Calculated properties

PBEsol on HSE06 geometries run on HfO2 in Pca21, Ti on Hf's site next to Y on Hf's site, charge 0, spin 1/2, about C1 symmetry, nucleus: O with 2 Hf at 2.13 to 2.25 Å, 1 Ti at 2.15 Å and 1 O at 2.25 Å, with the most spin (remark: a lower, rearranged state exists; the electron may be partly the host's own) finished: Fermi contact hyperfine coupling a_iso of ¹⁷O = -36.2 MHz, electron–nuclear dipolar coupling constant T for ¹⁷O (A∥ = A_iso + 2T) = -74.1 MHz, ¹⁷O quadrupole coupling constant = -6.59 MHz, N↑ − N↓ in the atom's Voronoi cell = 0.484 electrons